DFT results

r2SCAN+rVV10 predicts that a 5-layer stack of BN in Ab Ba Ac Ca Ac stacking (site order: bottom to top, uppercase = anion) has an interlayer distance between the facing atomic planes of layers 1 and 2 from the bottom of 3.285 Å, an interlayer distance between the facing atomic planes of layers 2 and 3 from the bottom of 3.262 Å, an interlayer distance between the facing atomic planes of layers 3 and 4 from the bottom of 3.273 Å and an interlayer distance between the facing atomic planes of layers 4 and 5 from the bottom of 3.285 Å.

optB86b-vdW gives a 4-layer stack of MoS2 in AbA BcB CaC BcB stacking (sites lettered from the bottom, anions in capitals) (remark: not checked against measurements) an interlayer distance between the facing atomic planes of layers 1 and 2 from the bottom of 3.036 Å, an interlayer distance between the facing atomic planes of layers 2 and 3 from the bottom of 3.035 Å and an interlayer distance between the facing atomic planes of layers 3 and 4 from the bottom of 3.036 Å.

rev-vdW-DF2 gives a 5-layer stack of WS2 in AbA BcB CaC BcB CaC stacking (sites lettered from the bottom, anions in capitals) (remark: not checked against measurements) an interlayer distance between the facing atomic planes of layers 1 and 2 from the bottom of 3.051 Å, an interlayer distance between the facing atomic planes of layers 2 and 3 from the bottom of 3.050 Å, an interlayer distance between the facing atomic planes of layers 3 and 4 from the bottom of 3.050 Å and an interlayer distance between the facing atomic planes of layers 4 and 5 from the bottom of 3.051 Å.

r2SCAN+rVV10 predicts that a stack of MoS2, MoS2 and WS2 (bottom to top) in AbA BaB CbC stacking (sites lettered from the bottom, anions in capitals, strained to a common lattice) (remark: not checked against measurements) has an interlayer distance between the facing atomic planes of layers 1 and 2 from the bottom of 3.120 Å and an interlayer distance between the facing atomic planes of layers 2 and 3 from the bottom of 3.113 Å.

DFT (LDA) gives a 6-layer stack of MoSe2 in AbA BcB AbA BcB AbA BcB stacking (sites lettered from the bottom, anions in capitals) (remark: not checked against measurements) an interlayer distance between the facing atomic planes of layers 1 and 2 from the bottom of 3.037 Å, an interlayer distance between the facing atomic planes of layers 2 and 3 from the bottom of 3.048 Å, an interlayer distance between the facing atomic planes of layers 3 and 4 from the bottom of 3.050 Å, an interlayer distance between the facing atomic planes of layers 4 and 5 from the bottom of 3.049 Å and an interlayer distance between the facing atomic planes of layers 5 and 6 from the bottom of 3.040 Å.

DFT (LDA) gives a 5-layer stack of WSe2 in AbA BcB AbA BcB CaC stacking (site order: bottom to top, uppercase = anion) (remark: not checked against measurements) an interlayer distance between the facing atomic planes of layers 1 and 2 from the bottom of 3.079 Å, an interlayer distance between the facing atomic planes of layers 2 and 3 from the bottom of 3.088 Å, an interlayer distance between the facing atomic planes of layers 3 and 4 from the bottom of 3.088 Å and an interlayer distance between the facing atomic planes of layers 4 and 5 from the bottom of 3.079 Å.